1. Al1 Ge1 Te3 (space group R3̄): derived from HSE06 and from an estimate of the branch point (r2SCAN+rVV10) shifted branch-point energy relative to the conduction band minimum -0.995 eV
2. Ga4 O8 Si1 (space group C2/m): derived from HSE06 and from an estimate of the branch point (r2SCAN) shifted branch-point energy relative to the conduction band minimum -0.984 eV
3. monoclinic strontium orthosilicate: derived from HSE06 and from an estimate of the branch point (r2SCAN) shifted branch-point energy relative to the conduction band minimum -2.826 eV
4. S1 Se2 Zn3 (space group Cc): derived from HSE06 and from an estimate of the branch point (r2SCAN) shifted branch-point energy relative to the conduction band minimum -1.051 eV